{"formula": "Ni3Si", "sg": "Pm-3m, cubic", "case": "Si-site Os (Os_Si)", "xc": "DFT-r2SCAN", "partial charge on osmium from Bader analysis [e]": -0.14, "Os magnetic moment [μB]": 0.81, "relaxation volume ΔV_rel [Å^3]": 5.1, "closest Os-Ni contact [angstrom]": 2.48}